Computed values

Compound  Space group  System  Method  Remark  Result
rhombohedral Al4C3  R-3m  strained +1.12% in shear between [1-100] and [0001]  mBEEF  -  strain energy 0.535 meV/atom; shear stress 1.341 GPa
In5Ga2P5As2  R3m  +0.75% biaxial strain in the (0001) plane  r2SCAN+D3(BJ)-ATM  -  strain energy 1.270 meV/atom; ⟨σ_∥⟩ (tension positive) 1.089 GPa
ilmenite-type O3SiZn  R-3  ε = -2.25% along [1-100], all other strain components zero  DFT-r2SCAN  -  strain energy 6.719 meV/atom; uniaxial stress (+ tensile, − compressive) -10.88 GPa
AgAlSe2  P-4m2  +0.75% isotropic strain within the (001) plane  DFT-PBEsol  -  strain energy 0.495 meV/atom; ⟨σ_∥⟩ (tension positive) 0.435 GPa
Cu3Sn  P6_3/mmc  -1.5% isotropic strain within the (11-20) plane  DFT (LDA)  doubtful  strain energy 2.920 meV/atom
Mg3BN3  P4/mmm  -3% biaxial strain in the (001) plane, other dimensions held  rVV10  -  strain energy 20.40 meV/atom; ⟨σ_∥⟩ (tension positive) -10.37 GPa
AlGaN3Sc  P3m1  ε = +1% along [1-100], all other strain components zero  DFT-PBEsol  -  strain energy 1.304 meV/atom; uniaxial stress (+ tensile, − compressive) 4.561 GPa
ZnN6  P21/c  +0.75% uniaxial strain along [010]  r2SCAN+D3(BJ)-ATM  -  strain energy 0.043 meV/atom; uniaxial stress (+ tensile, − compressive) 0.140 GPa
Ge2SSe3Sn2  Pm  (001) in-plane biaxial strain of +3%, no out-of-plane cell relaxation  rVV10  -  strain energy 11.38 meV/atom; ⟨σ_∥⟩ (tension positive) 2.124 GPa
CdIn2O6Zn2  R3m  (11-20) in-plane biaxial strain of +3%, no out-of-plane cell relaxation  DFT-r2SCAN  doubtful: two programs disagree under PBEsol  strain energy 21.80 meV/atom
LiSi2P3  Imm2  +2.25% shear strain between [001] and [100]  DFT-PBEsol  -  strain energy 0.959 meV/atom; shear stress 0.788 GPa
zinc-blende SZn  -  strained +4.5% in shear between [110] and [001]  DFT (LDA)  -  strain energy 6.109 meV/atom; shear stress 2.318 GPa
AgCu3Ni  Imm2  (001) in-plane biaxial strain of +3%, no out-of-plane cell relaxation  EAM (force field)  -  strain energy 19.09 meV/atom; ⟨σ_∥⟩ (tension positive) 7.298 GPa
Cd2InO8Sc3  R-3m  -3.6% isotropic strain within the (0001) plane  SevenNet-0 (machine-learned potential)  -  strain energy 25.25 meV/atom; ⟨σ_∥⟩ (tension positive) -8.389 GPa
BeZn3Te4  I-42m  +1% biaxial strain in the (001) plane  PET-OMAD-S+D3(BJ) (machine-learned potential)  -  strain energy 1.173 meV/atom; ⟨σ_∥⟩ (tension positive) 0.723 GPa
ordered Ga0.25In0.75As  P-3m1  strained +4.5% in shear between [1-100] and [0001]  DFT-HSE06  -  strain energy 2.650 meV/atom; shear stress 0.814 GPa
wurtzite GaN  P6_3mc  +3% isotropic strain within the (11-20) plane  GFN1-xTB (tight binding)  -  strain energy 13.84 meV/atom; ⟨σ_∥⟩ (tension positive) 5.455 GPa
CsSe4TlY2  P-6m2  -0.5% strain applied along the [0001] axis  PET-MAD-S 1.6 (machine-learned potential)  -  strain energy 0.142 meV/atom; uniaxial stress (+ tensile, − compressive) -0.295 GPa
zinc-blende GaSb  -  -1.5% isotropic strain within the (110) plane  DFT-PBEsol  -  strain energy 4.369 meV/atom; ⟨σ_∥⟩ (tension positive) -1.690 GPa
lime (CaO)  -  strained +1.5% in shear between [110] and [001]  MS2  -  strain energy 0.789 meV/atom; shear stress 1.207 GPa
ordered Sn0.25Si0.75  Pmmn  -4.5% strain applied along the [010] axis  PET-OMat-S (machine-learned potential)  -  strain energy 19.31 meV/atom; uniaxial stress (+ tensile, − compressive) -5.804 GPa
SrCaZnAs2  Cmc21  +1.6% biaxial strain in the (100) plane, other dimensions held  DFT-r2SCAN  -  strain energy 4.173 meV/atom; ⟨σ_∥⟩ (tension positive) 1.612 GPa
AlCo2Mn  Fm-3m  +1.2% isotropic strain within the (111) plane  CHGNet 0.3.0 (machine-learned potential)  -  strain energy 2.778 meV/atom; ⟨σ_∥⟩ (tension positive) 3.294 GPa
Ag8CuNi  Cmmm  -1.5% biaxial strain in the (001) plane  PET-OMAD-S (machine-learned potential)  -  strain energy 2.806 meV/atom; ⟨σ_∥⟩ (tension positive) -1.745 GPa